First-principles data

Crystal  System  Functional  Remark  Energy relative to the polar orthorhombic Pca2_1 phase [meV per formula unit]
monoclinic (P21/c) HfO2 with Ce on 6.25% of the cation sites, with the dopants filling adjacent cation planes in turn, normal to the polar phase's b axis  stress-free, Hf30Ce2O64 cell  r²SCAN  not checked against measurements  -46.2